Q: What does HSE06 on r2SCAN geometries give for an O atom (bonded to 3 In and 1 Zn; 3.04 Å from the defect) at an O vacancy holding one H (charge +1; as H on metal; the missing O was bonded to 2 In, 1 Ga and 1 Zn; nearest metals Ga at 1.8 Å, In at 2.2 Å, In at 2.3 Å, Zn at 2.4 Å and In at 3.6 Å) in amorphous InGaZnO4 (cooled at 270 K/ps) (remark: such values missed their lab check; a learned potential made the glass)?
A: The ¹⁷O quadrupole coupling constant (C_Q) is 3.73 MHz.